Formula; System; Theory; Remark; Result
amorphous phase of In-Ga-Zn-O with 1:1:2 cation stoichiometry; "Zn atom (bonded to 3 O; 3.44 Å from the defect) at an O vacancy holding two H (charge 0; as two H on metals; the missing O was bonded to 1 In, 1 Ga and 2 Zn; nearest metals In at 1.9 Å, Zn at 2.4 Å, Zn at 2.4 Å, Ga at 2.7 Å and Zn at 3.4 Å)"; HSE06 on r2SCAN geometries; "such values missed their lab check; a learned potential made the glass; includes a lasting rearrangement of the glass"; quadrupole coupling C_Q of ⁶⁷Zn 51.6 MHz
amorphous phase of In-Ga-Zn-O with 1:3:2 cation stoichiometry; "Zn atom (neighbours O at 1.90, 1.90 and 1.96 Å; nearest metal Zn at 2.74 Å; 2.41 Å from the defect) at an O vacancy (charge +2; the missing O was bonded to 1 In, 1 Ga and 1 Zn; nearest metals Zn at 2.4 Å, In at 2.9 Å, Ga at 3.2 Å, Ga at 3.3 Å and Ga at 3.4 Å)"; DFT-r2SCAN; "such values missed their lab check; a learned potential made the glass"; "quadrupole coupling C_Q of ⁶⁷Zn 49.2 MHz; field-gradient asymmetry η 0.43"
a-InGaZnO₄ (cooling rate 3 K/ps); "Zn atom (bonded to 4 O; 3.89 Å from the defect) at an O vacancy (charge 0; the missing O was bonded to 2 In and 1 Zn; nearest metals Zn at 1.6 Å, In at 1.9 Å, In at 1.9 Å, Ga at 3.3 Å and Zn at 3.6 Å)"; LAK on r2SCAN geometries; "such values missed their lab check; a learned potential made the glass"; quadrupole coupling C_Q of ⁶⁷Zn -21.0 MHz
amorphous phase of In-Ga-Zn-O with 1:1:4 cation stoichiometry; "Zn atom (bonded to 5 O; 3.22 Å from the defect) at an O vacancy holding one H (charge -1; as H on metal; the missing O was bonded to 2 Ga and 1 Zn; nearest metals Ga at 1.8 Å, Zn at 1.9 Å, Ga at 2.7 Å, Ga at 3.1 Å and Ga at 3.4 Å)"; DFT-r2SCAN; "such values missed their lab check; a learned potential made the glass; it may ionize in a larger cell; metals trap two of the electrons, and in HSE06 such forms are almost never as stable as charge +1"; "quadrupole coupling C_Q of ⁶⁷Zn 7.6 MHz; field-gradient asymmetry η 0.34"
Ga-Zn-O in the amorphous phase (Ga:Zn at. ratio 1:5); "Zn atom (neighbours O at 1.91, 1.97, 2.00 and 2.13 Å; nearest metal Ga at 2.74 Å; 2.55 Å from the defect) at interstitial H (charge +1; as a hydroxyl; nearest metals Zn at 2.4 Å, Zn at 2.5 Å, Zn at 2.5 Å, Zn at 2.6 Å and Zn at 2.6 Å)"; HSE06 on r2SCAN geometries; "such values missed their lab check; a learned potential made the glass; the sign means little, as η is near 1"; "quadrupole coupling C_Q of ⁶⁷Zn -23.1 MHz; field-gradient asymmetry η 0.88"
amorphous In-Ga-Zn oxide (In:Ga:Zn = 3:1:2); "Zn atom (bonded to 4 O; 2.30 Å from the defect) at interstitial H (charge -1; as a hydroxyl; nearest metals Zn at 2.3 Å, Zn at 2.5 Å, In at 2.8 Å, In at 2.8 Å and Zn at 2.9 Å)"; HSE06 on r2SCAN geometries; "such values missed their lab check; a learned potential made the glass; it may ionize in a larger cell; metals trap two of the electrons, and in HSE06 such forms are almost never as stable as charge +1"; quadrupole coupling C_Q of ⁶⁷Zn 18.1 MHz
Ga-Zn-O in the amorphous phase (Ga:Zn at. ratio 5:1); "Zn atom (bonded to 4 O; 3.56 Å from the defect) at an O vacancy holding two H (charge +2; as one H on metal and a hydroxyl; the missing O was bonded to 3 Ga; nearest metals Ga at 1.8 Å, Ga at 1.9 Å, Ga at 2.2 Å, Ga at 3.4 Å and Ga at 3.7 Å)"; DFT-r2SCAN; "such values missed their lab check; a learned potential made the glass"; "quadrupole coupling C_Q of ⁶⁷Zn 32.1 MHz; field-gradient asymmetry η 0.33"
amorphous phase of In-Ga-Zn-O with 3:1:1 cation stoichiometry; "Zn atom (bonded to 4 O; 2.63 Å from the defect) at interstitial H (charge +1; as a hydroxyl; nearest metals Ga at 2.5 Å, Zn at 2.6 Å, In at 2.7 Å, In at 2.9 Å and In at 3.1 Å)"; LAK on r2SCAN geometries; "such values missed their lab check; a learned potential made the glass"; quadrupole coupling C_Q of ⁶⁷Zn -16.7 MHz
amorphous phase of In-Ga-Zn-O with 1:3:6 cation stoichiometry; "Zn atom (bonded to 4 O; 3.84 Å from the defect) (the higher in coupling of 2 such) at an O vacancy holding one H (charge -1; as H on metal; the missing O was bonded to 2 Ga and 1 Zn; nearest metals Ga at 1.8 Å, Zn at 2.0 Å, Ga at 2.4 Å, Zn at 2.5 Å and Zn at 3.1 Å)"; DFT-r2SCAN; "such values missed their lab check; a learned potential made the glass; it may ionize in a larger cell; metals trap two of the electrons, and in HSE06 such forms are almost never as stable as charge +1; the sign means little, as η is near 1"; "quadrupole coupling C_Q of ⁶⁷Zn 18.3 MHz; field-gradient asymmetry η 0.98"
amorphous In-Zn oxide (In:Zn = 1:3); "Zn atom (bonded to 5 O; 3.78 Å from the defect) at an O vacancy holding one H (charge -1; as H on metal; the missing O was bonded to 2 In and 2 Zn; nearest metals Zn at 1.8 Å, In at 2.0 Å, In at 2.3 Å, Zn at 2.4 Å and Zn at 3.3 Å)"; HSE06 on r2SCAN geometries; "such values missed their lab check; a learned potential made the glass; it may ionize in a larger cell; metals trap two of the electrons, and in HSE06 such forms are almost never as stable as charge +1"; quadrupole coupling C_Q of ⁶⁷Zn -21.0 MHz
amorphous phase of In-Ga-Zn-O with 2:1:1 cation stoichiometry; Zn atom (bonded to 4 O at 1.92 to 2.12 Å), defect-free, melt-quenched sample 5; LAK on r2SCAN geometries; "such values missed their lab check; a learned potential made the glass"; quadrupole coupling C_Q of ⁶⁷Zn -17.7 MHz
In-Zn-O in the amorphous phase (In:Zn at. ratio 1:1); "Zn atom (bonded to 4 O; 2.00 Å from the defect) at an O vacancy (charge 0; the missing O was bonded to 2 In and 1 Zn; nearest metals In at 1.7 Å, Zn at 2.0 Å, In at 2.2 Å, In at 3.1 Å and Zn at 3.8 Å)"; HSE06 on r2SCAN geometries; "such values missed their lab check; a learned potential made the glass"; quadrupole coupling C_Q of ⁶⁷Zn -24.2 MHz
amorphous phase of In-Ga-Zn-O with 1:2:1 cation stoichiometry; "Zn atom (bonded to 4 O; 3.44 Å from the defect) at an O vacancy (charge +2; the missing O was bonded to 1 In, 1 Ga and 1 Zn; nearest metals Zn at 2.1 Å, Ga at 2.7 Å, In at 2.9 Å, Zn at 3.4 Å and Ga at 3.5 Å)"; LAK on r2SCAN geometries; "such values missed their lab check; a learned potential made the glass; includes a lasting rearrangement of the glass"; quadrupole coupling C_Q of ⁶⁷Zn 17.6 MHz
amorphous phase of In-Ga-Zn-O with 5:1:6 cation stoichiometry; "Zn atom (bonded to 4 O; 3.68 Å from the defect) at an O vacancy holding one H (charge +1; as H on metal; the missing O was bonded to 2 In and 2 Zn; nearest metals Zn at 2.0 Å, In at 2.2 Å, Zn at 2.2 Å, In at 2.3 Å and Ga at 3.7 Å)"; LAK on r2SCAN geometries; "such values missed their lab check; a learned potential made the glass"; quadrupole coupling C_Q of ⁶⁷Zn -17.4 MHz
Ga-Zn-O in the amorphous phase (Ga:Zn at. ratio 1:2); "Zn atom (bonded to 5 O; to 4 O without the defect; 2.42 Å from the defect) at an O vacancy holding two H (charge 0; as two H on metals; the missing O was bonded to 2 Ga and 1 Zn; nearest metals Ga at 1.8 Å, Zn at 2.0 Å, Zn at 2.5 Å, Zn at 2.6 Å and Zn at 3.5 Å)"; LAK on r2SCAN geometries; "such values missed their lab check; a learned potential made the glass; includes a lasting rearrangement of the glass"; quadrupole coupling C_Q of ⁶⁷Zn -14.0 MHz
In-Zn-O in the amorphous phase (In:Zn at. ratio 1:5); "Zn atom (bonded to 3 O and 1 H; to 3 O without the defect; 1.70 Å from the defect) at interstitial H (charge -1; as H on metal; nearest metals Zn at 1.6 Å, Zn at 1.7 Å, Zn at 2.7 Å, Zn at 2.8 Å and In at 2.8 Å)"; HSE06 on r2SCAN geometries; "such values missed their lab check; a learned potential made the glass; usually not the lowest form at this charge; the sign means little, as η is near 1"; quadrupole coupling C_Q of ⁶⁷Zn -18.5 MHz